Computed values

Calculations on a shorted MIM capacitor with a wurtzite Al<sub>0.67</sub>Sc<sub>0.33</sub>N(0001) dielectric and Al(111) electrodes (8 cation planes thick, ordered alloy with zigzag chains of the rarer cation, fcc Al strained to fit the film, abrupt single-domain model, with 1 N removed and 1 O added for each outermost cation at its top interface, polarized away from the top interface, at the interface that the polarization points away from) with r2SCAN+rVV10 (remark: not checked against measurements) yield an areal number density of film Sc to electrode Al contacts of 7.2 per nm², a minimum distance between Sc in the film and Al in the electrode of 3.05 Å and a mean contact distance between the film's scandium and the electrode's aluminum atoms of 3.17 Å.